Computed values

LuBiO3 (C2/c, No. 15), electron transport
functional: HSE06+SOC
thermopower at 300 K for a doping level of 1e+18 cm⁻³: -452 μV K⁻¹
thermopower at 300 K for a doping level of 1e+19 cm⁻³: -259 μV K⁻¹
thermopower at 300 K for a doping level of 1e+20 cm⁻³: -98 μV K⁻¹
thermopower at 300 K for a doping level of 1e+21 cm⁻³: -42 μV K⁻¹

SrIn2N2 (P6_3/mmc, No. 194), electron transport
functional: HSE06+SOC
thermopower at 300 K for a doping level of 1e+18 cm⁻³: -243 μV K⁻¹
thermopower at 300 K for a doping level of 1e+19 cm⁻³: -88 μV K⁻¹
thermopower at 300 K for a doping level of 1e+20 cm⁻³: -22 μV K⁻¹

Zr2FePtSb2 (I-42d, No. 122), electron transport
functional: HSE06+SOC
thermopower at 300 K for a doping level of 1e+18 cm⁻³: -629 μV K⁻¹
thermopower at 300 K for a doping level of 1e+19 cm⁻³: -432 μV K⁻¹
thermopower at 300 K for a doping level of 1e+20 cm⁻³: -246 μV K⁻¹
thermopower at 300 K for a doping level of 1e+21 cm⁻³: -102 μV K⁻¹

MgZnSeS (P3m1, No. 156), electron transport
functional: HSE06+SOC
thermopower at 300 K for a doping level of 1e+18 cm⁻³: -277 μV K⁻¹
thermopower at 300 K for a doping level of 1e+19 cm⁻³: -109 μV K⁻¹
thermopower at 300 K for a doping level of 1e+20 cm⁻³: -28 μV K⁻¹

C2H6BaN8O4 (C2/c, No. 15), positive charge carriers (holes)
functional: HSE06+SOC
remark: The holes are so heavy that they may hop rather than move in bands, which the calculation assumes
thermopower at 300 K for a doping level of 1e+18 cm⁻³: 715 μV K⁻¹
thermopower at 300 K for a doping level of 1e+19 cm⁻³: 517 μV K⁻¹
thermopower at 300 K for a doping level of 1e+20 cm⁻³: 320 μV K⁻¹
thermopower at 300 K for a doping level of 1e+21 cm⁻³: 132 μV K⁻¹

Tl2C2O4 (P21/c), holes
functional: HSE06+SOC
thermopower at 300 K for a doping level of 1e+18 cm⁻³: 600 μV K⁻¹
thermopower at 300 K for a doping level of 1e+19 cm⁻³: 403 μV K⁻¹
thermopower at 300 K for a doping level of 1e+20 cm⁻³: 222 μV K⁻¹
thermopower at 300 K for a doping level of 1e+21 cm⁻³: 95 μV K⁻¹

Ba3SiO (Imma, No. 74), electron transport
functional: r2SCAN+SOC
remark: The undoped crystal's own electrons and holes change the coefficient by 10 μV/K or more up to 10¹⁸ per cm³ at 300 K, up to 10¹⁹ at 600 K and up to 10²⁰ at 900 K, and the second set's often at heavier doping and lower temperature too. Those values hang on the gap, and on giving electrons and holes the same relaxation time. r2SCAN usually makes a gap too narrow. HSE06 gives these bands a gap of 0.34 eV
thermopower at 300 K for a doping level of 1e+18 cm⁻³: -363 μV K⁻¹
thermopower at 300 K for a doping level of 1e+19 cm⁻³: -213 μV K⁻¹
thermopower at 300 K for a doping level of 1e+20 cm⁻³: -98 μV K⁻¹
thermopower at 300 K for a doping level of 1e+21 cm⁻³: -33 μV K⁻¹

Sr6GeO8 (Fm-3m, No. 225), positive charge carriers (holes)
functional: r2SCAN+SOC
thermopower at 300 K for a doping level of 1e+18 cm⁻³: 719 μV K⁻¹
thermopower at 300 K for a doping level of 1e+19 cm⁻³: 521 μV K⁻¹
thermopower at 300 K for a doping level of 1e+20 cm⁻³: 322 μV K⁻¹
thermopower at 300 K for a doping level of 1e+21 cm⁻³: 128 μV K⁻¹

BaInAsO (Pmc2_1, No. 26), electron transport
functional: r2SCAN+SOC
remark: The undoped crystal's own electrons and holes change the coefficient by 10 μV/K or more up to 10¹⁸ per cm³ at 900 K, and the second set's often at heavier doping and lower temperature too. Those values hang on the gap, and on giving electrons and holes the same relaxation time. r2SCAN usually makes a gap too narrow. HSE06 gives these bands a gap of 1.08 eV
thermopower at 300 K for a doping level of 1e+18 cm⁻³: -349 μV K⁻¹
thermopower at 300 K for a doping level of 1e+19 cm⁻³: -166 μV K⁻¹
thermopower at 300 K for a doping level of 1e+20 cm⁻³: -50 μV K⁻¹

SnP4 (P2_1/c, No. 14), electron transport
functional: r2SCAN+SOC
remark: The undoped crystal's own electrons and holes change the coefficient by 10 μV/K or more up to 10²¹ per cm³ at 300 K, up to 10²¹ at 600 K and up to 10²¹ at 900 K, and the second set's often at heavier doping and lower temperature too. Those values hang on the overlap, and on giving electrons and holes the same relaxation time. r2SCAN can close a real gap. HSE06 gives these bands no gap
thermopower at 300 K for a doping level of 1e+18 cm⁻³: -28 μV K⁻¹
thermopower at 300 K for a doping level of 1e+19 cm⁻³: -28 μV K⁻¹
thermopower at 300 K for a doping level of 1e+20 cm⁻³: -34 μV K⁻¹
thermopower at 300 K for a doping level of 1e+21 cm⁻³: -46 μV K⁻¹

Zn4B6O12Se (I-43m, No. 217), electron transport
functional: HSE06+SOC
thermopower at 300 K for a doping level of 1e+18 cm⁻³: -399 μV K⁻¹
thermopower at 300 K for a doping level of 1e+19 cm⁻³: -209 μV K⁻¹
thermopower at 300 K for a doping level of 1e+20 cm⁻³: -67 μV K⁻¹

x-Ca2SiO4, positive charge carriers (holes)
functional: r2SCAN+SOC
remark: The holes are so heavy that they may hop rather than move in bands, which the calculation assumes
thermopower at 300 K for a doping level of 1e+18 cm⁻³: 769 μV K⁻¹
thermopower at 300 K for a doping level of 1e+19 cm⁻³: 571 μV K⁻¹
thermopower at 300 K for a doping level of 1e+20 cm⁻³: 372 μV K⁻¹
thermopower at 300 K for a doping level of 1e+21 cm⁻³: 168 μV K⁻¹

kyawthuite (BiSbO4) (C2/c), holes
functional: r2SCAN+SOC
thermopower at 300 K for a doping level of 1e+18 cm⁻³: 657 μV K⁻¹
thermopower at 300 K for a doping level of 1e+19 cm⁻³: 459 μV K⁻¹
thermopower at 300 K for a doping level of 1e+20 cm⁻³: 263 μV K⁻¹
thermopower at 300 K for a doping level of 1e+21 cm⁻³: 101 μV K⁻¹

SrPdP2O7 (Imma, No. 74), electron transport
functional: r2SCAN+SOC
remark: The undoped crystal's own electrons and holes change the coefficient by 10 μV/K or more up to 10¹⁸ per cm³ at 600 K and up to 10²⁰ at 900 K, and the second set's often at heavier doping and lower temperature too. Those values, of which some even have their sign reversed, hang on the gap, and on giving electrons and holes the same relaxation time. r2SCAN usually makes a gap too narrow. HSE06 gives these bands a gap of 2.55 eV; The electrons are so heavy that they may hop rather than move in bands, which the calculation assumes
thermopower at 300 K for a doping level of 1e+18 cm⁻³: -691 μV K⁻¹
thermopower at 300 K for a doping level of 1e+19 cm⁻³: -493 μV K⁻¹
thermopower at 300 K for a doping level of 1e+20 cm⁻³: -295 μV K⁻¹
thermopower at 300 K for a doping level of 1e+21 cm⁻³: -105 μV K⁻¹

PdSe6Br2 (P-1, No. 2), positive charge carriers (holes)
functional: r2SCAN+SOC
remark: The undoped crystal's own electrons and holes change the coefficient by 10 μV/K or more up to 10¹⁹ per cm³ at 900 K, and the second set's often at heavier doping and lower temperature too. Those values hang on the gap, and on giving electrons and holes the same relaxation time. r2SCAN usually makes a gap too narrow. HSE06 gives these bands a gap of 1.60 eV
thermopower at 300 K for a doping level of 1e+18 cm⁻³: 543 μV K⁻¹
thermopower at 300 K for a doping level of 1e+19 cm⁻³: 346 μV K⁻¹
thermopower at 300 K for a doping level of 1e+20 cm⁻³: 163 μV K⁻¹
thermopower at 300 K for a doping level of 1e+21 cm⁻³: 52 μV K⁻¹

ZnGeF6 (R-3, No. 148), positive charge carriers (holes)
functional: HSE06+SOC
remark: The holes are so heavy that they may hop rather than move in bands, which the calculation assumes
thermopower at 300 K for a doping level of 1e+18 cm⁻³: 847 μV K⁻¹
thermopower at 300 K for a doping level of 1e+19 cm⁻³: 649 μV K⁻¹
thermopower at 300 K for a doping level of 1e+20 cm⁻³: 451 μV K⁻¹
thermopower at 300 K for a doping level of 1e+21 cm⁻³: 257 μV K⁻¹

Ca3ZnO4 (Cmmm, No. 65), positive charge carriers (holes)
functional: r2SCAN+SOC
thermopower at 300 K for a doping level of 1e+18 cm⁻³: 689 μV K⁻¹
thermopower at 300 K for a doping level of 1e+19 cm⁻³: 492 μV K⁻¹
thermopower at 300 K for a doping level of 1e+20 cm⁻³: 298 μV K⁻¹
thermopower at 300 K for a doping level of 1e+21 cm⁻³: 147 μV K⁻¹

TbO(OH) (P2_1/m, No. 11), positive charge carriers (holes)
functional: HSE06
thermopower at 300 K for a doping level of 1e+18 cm⁻³: 593 μV K⁻¹
thermopower at 300 K for a doping level of 1e+19 cm⁻³: 395 μV K⁻¹
thermopower at 300 K for a doping level of 1e+20 cm⁻³: 206 μV K⁻¹
thermopower at 300 K for a doping level of 1e+21 cm⁻³: 58 μV K⁻¹

Ga8As7P (F-43m), holes
functional: HSE06+SOC
thermopower at 300 K for a doping level of 1e+18 cm⁻³: 433 μV K⁻¹
thermopower at 300 K for a doping level of 1e+19 cm⁻³: 242 μV K⁻¹
thermopower at 300 K for a doping level of 1e+20 cm⁻³: 97 μV K⁻¹
thermopower at 300 K for a doping level of 1e+21 cm⁻³: 39 μV K⁻¹

Ba3Sb2O (Pbam, No. 55), electron transport
functional: HSE06+SOC
thermopower at 300 K for a doping level of 1e+18 cm⁻³: -555 μV K⁻¹
thermopower at 300 K for a doping level of 1e+19 cm⁻³: -358 μV K⁻¹
thermopower at 300 K for a doping level of 1e+20 cm⁻³: -168 μV K⁻¹
thermopower at 300 K for a doping level of 1e+21 cm⁻³: -43 μV K⁻¹

LaP7 (P2_1/c, No. 14), electron transport
functional: r2SCAN+SOC
remark: The undoped crystal's own electrons and holes change the coefficient by 10 μV/K or more up to 10¹⁸ per cm³ at 900 K, and the second set's often at heavier doping and lower temperature too. Those values hang on the gap, and on giving electrons and holes the same relaxation time. r2SCAN usually makes a gap too narrow. HSE06 gives these bands a gap of 1.43 eV
thermopower at 300 K for a doping level of 1e+18 cm⁻³: -552 μV K⁻¹
thermopower at 300 K for a doping level of 1e+19 cm⁻³: -354 μV K⁻¹
thermopower at 300 K for a doping level of 1e+20 cm⁻³: -163 μV K⁻¹
thermopower at 300 K for a doping level of 1e+21 cm⁻³: -45 μV K⁻¹

InAlAs2 (R3m, No. 160), electron transport
functional: HSE06+SOC
thermopower at 300 K for a doping level of 1e+18 cm⁻³: -188 μV K⁻¹
thermopower at 300 K for a doping level of 1e+19 cm⁻³: -60 μV K⁻¹
thermopower at 300 K for a doping level of 1e+20 cm⁻³: -60 μV K⁻¹

CdGa4Sb4Se (R3m, No. 160), positive charge carriers (holes)
functional: r2SCAN+SOC
remark: The undoped crystal's own electrons and holes change the coefficient by 10 μV/K or more up to 10¹⁸ per cm³ at 600 K and up to 10¹⁹ at 900 K, and the second set's often at heavier doping and lower temperature too. Those values, of which some even have their sign reversed, hang on the gap, and on giving electrons and holes the same relaxation time. r2SCAN usually makes a gap too narrow. HSE06 gives these bands a gap of 0.60 eV
thermopower at 300 K for a doping level of 1e+18 cm⁻³: 299 μV K⁻¹
thermopower at 300 K for a doping level of 1e+19 cm⁻³: 123 μV K⁻¹
thermopower at 300 K for a doping level of 1e+20 cm⁻³: 46 μV K⁻¹

BaIn2Se2S2 (Cccm, No. 66), positive charge carriers (holes)
functional: HSE06+SOC
thermopower at 300 K for a doping level of 1e+18 cm⁻³: 503 μV K⁻¹
thermopower at 300 K for a doping level of 1e+19 cm⁻³: 309 μV K⁻¹
thermopower at 300 K for a doping level of 1e+20 cm⁻³: 143 μV K⁻¹
thermopower at 300 K for a doping level of 1e+21 cm⁻³: 59 μV K⁻¹

BiMgO3 (P2_1/c, No. 14), positive charge carriers (holes)
functional: HSE06+SOC
thermopower at 300 K for a doping level of 1e+18 cm⁻³: 662 μV K⁻¹
thermopower at 300 K for a doping level of 1e+19 cm⁻³: 464 μV K⁻¹
thermopower at 300 K for a doping level of 1e+20 cm⁻³: 266 μV K⁻¹
thermopower at 300 K for a doping level of 1e+21 cm⁻³: 87 μV K⁻¹

β-Ba2TiO4, electron transport
functional: r2SCAN+SOC
thermopower at 300 K for a doping level of 1e+18 cm⁻³: -522 μV K⁻¹
thermopower at 300 K for a doping level of 1e+19 cm⁻³: -328 μV K⁻¹
thermopower at 300 K for a doping level of 1e+20 cm⁻³: -165 μV K⁻¹
thermopower at 300 K for a doping level of 1e+21 cm⁻³: -80 μV K⁻¹

Sb2O(SO4)(TeO3) (P-1, No. 2), positive charge carriers (holes)
functional: HSE06+SOC
thermopower at 300 K for a doping level of 1e+18 cm⁻³: 566 μV K⁻¹
thermopower at 300 K for a doping level of 1e+19 cm⁻³: 370 μV K⁻¹
thermopower at 300 K for a doping level of 1e+20 cm⁻³: 188 μV K⁻¹
thermopower at 300 K for a doping level of 1e+21 cm⁻³: 87 μV K⁻¹

BaAl2O4 (Ama2), electrons
functional: r2SCAN+SOC
thermopower at 300 K for a doping level of 1e+18 cm⁻³: -396 μV K⁻¹
thermopower at 300 K for a doping level of 1e+19 cm⁻³: -206 μV K⁻¹
thermopower at 300 K for a doping level of 1e+20 cm⁻³: -65 μV K⁻¹

SnNb2O6 (C2/c, No. 15), electron transport
functional: HSE06+SOC
thermopower at 300 K for a doping level of 1e+18 cm⁻³: -683 μV K⁻¹
thermopower at 300 K for a doping level of 1e+19 cm⁻³: -485 μV K⁻¹
thermopower at 300 K for a doping level of 1e+20 cm⁻³: -290 μV K⁻¹
thermopower at 300 K for a doping level of 1e+21 cm⁻³: -112 μV K⁻¹

MgGaRhO4 (Imma, No. 74), electron transport
functional: r2SCAN+SOC
remark: The undoped crystal's own electrons and holes change the coefficient by 10 μV/K or more up to 10¹⁸ per cm³ at 900 K, and the second set's often at heavier doping and lower temperature too. Those values hang on the gap, and on giving electrons and holes the same relaxation time. r2SCAN usually makes a gap too narrow. HSE06 gives these bands a gap of 2.60 eV
thermopower at 300 K for a doping level of 1e+18 cm⁻³: -417 μV K⁻¹
thermopower at 300 K for a doping level of 1e+19 cm⁻³: -225 μV K⁻¹
thermopower at 300 K for a doping level of 1e+20 cm⁻³: -77 μV K⁻¹
thermopower at 300 K for a doping level of 1e+21 cm⁻³: -54 μV K⁻¹

MgZnS2 (Pmc21), electrons
functional: r2SCAN+SOC
thermopower at 300 K for a doping level of 1e+18 cm⁻³: -314 μV K⁻¹
thermopower at 300 K for a doping level of 1e+19 cm⁻³: -137 μV K⁻¹
thermopower at 300 K for a doping level of 1e+20 cm⁻³: -36 μV K⁻¹

MgTiTeO6 (P-31c, No. 163), electron transport
functional: r2SCAN+SOC
thermopower at 300 K for a doping level of 1e+18 cm⁻³: -532 μV K⁻¹
thermopower at 300 K for a doping level of 1e+19 cm⁻³: -336 μV K⁻¹
thermopower at 300 K for a doping level of 1e+20 cm⁻³: -156 μV K⁻¹
thermopower at 300 K for a doping level of 1e+21 cm⁻³: -53 μV K⁻¹